| formula | symmetry | theory | volume [Å³/atom] |
|---|---|---|---|
| CaSrO2 | P4/mmm | SCAN | 17.4 |